r2SCAN predicts that cubic V6AuGa (#200) has a magnetic moment of 0.00 μB/atom. r2SCAN shifted to the HSE06 gap predicts that orthorhombic Mg2GaPN4 (#31) has a photon energy hν at the 1 per micron onset of direct absorption of 4.72 eV, a calculated onset–gap separation (E_onset − E_gap) of 0.66 eV, a photon energy hν at the 10 per micron onset of direct absorption of 5.59 eV, a direct optical absorption coefficient α at λ = 589 nm of 0.00 per μm and a theoretical maximum power conversion efficiency of a 0.5 μm thick solar cell from direct absorption of 0.0 %. r2SCAN gives tetragonal Ca2Pd6B (#123) a 4d orbital population per Pd atom (occupied states) of 9.4, a band center ε_4d − E_F of occupied Pd states of -2.84 eV, a 2p orbital population per B atom (occupied states) of 2.4 and a band center ε_2p − E_F of occupied B states of -4.58 eV. r2SCAN predicts that cubic NaClO3 has an electron band mass of 8.40 m_0. r2SCAN gives monoclinic Ca3Ni4Ge2 (#12) a 3d orbital population per Ni atom (occupied states) of 9.0, a band center ε_3d − E_F of occupied Ni states of -1.80 eV, a 4s orbital population per Ge atom (occupied states) of 1.6, a band center ε_4s − E_F of occupied Ge states of -9.22 eV, a 4p orbital population per Ge atom (occupied states) of 3.7 and a band center ε_4p − E_F of occupied Ge states of -3.30 eV. r2SCAN+rVV10 shifted to the HSE06 gap predicts that tetragonal Ba2Ca2BiSbO (#107) has a calculated onset–gap separation (E_onset − E_gap) of 0.02 eV, a photon energy hν at the 10 per micron onset of direct absorption of 2.45 eV, a direct optical absorption coefficient α at λ = 589 nm of 7.4 per μm and a theoretical maximum power conversion efficiency of a 0.5 μm thick solar cell from direct absorption of 28.0 %. r2SCAN+rVV10 predicts that triclinic C9H6N6 (#2) has a shear modulus of 6.7 GPa, a modulus of elasticity of 17.2 GPa, a Poisson's ratio σ of 0.28, a theoretical density of 1.63 g/cm³, a bulk modulus B of 12.6 GPa and a universal elastic anisotropy index of 6.1. r2SCAN predicts that Sc3IrSi3 (C2/m) has an imaginary part of the interband dielectric function at 3 eV of 15 and an imaginary part of the interband dielectric function at 5 eV of 10. r2SCAN gives hexagonal ScTiC2 (#194) a Fermi-level density of states of 0.32 per eV per atom. r2SCAN predicts that LaZnAsO (R-3m) has an unsigned quadrupole coupling constant (QCC) of Zn of 6.72 MHz, a Zn NQR frequency ν_NQR (highest line) of 2.02 MHz, a V_zz(As) of -0.22 ×10²¹ V/m², a quadrupole asymmetry parameter for arsenic of 0.00, an unsigned quadrupole coupling constant (QCC) of As of 1.67 MHz and an As NQR frequency ν_NQR (highest line) of 0.834 MHz. r2SCAN gives tetragonal Ti5Ru3 (#123) an average interband contribution to Im(ε) in the 800–2500 nm range of 31. r2SCAN+rVV10 predicts that trigonal BiNiSe (#156) has an unsigned quadrupole coupling constant (QCC) of Ni of 6.03 MHz, a Ni NQR frequency ν_NQR (highest line) of 3.01 MHz, a V_zz(Se) of 6.70 ×10²¹ V/m² and a quadrupole asymmetry parameter for selenium of 0.00.